DFT results

Compound, System, Functional, Remark, IIR per cell (E ⊥ surface) [km/mol]
amorphous SiO2 surface with 4.1 OH groups per nm², "band of the bend of OH bonded to Si (one mode per cell) at the reacting site before the step O-H* + (O)2MoCl3* → (O)3MoCl2* + HCl (earlier: MoCl5 binds at O-H and loses Cl as HCl, then the grafted group loses Cl as HCl to another O-H), cell covering 1.5 square nanometres", rev-vdW-DF2, "not checked against measurements; one small patch, and a learned potential made the glass", 22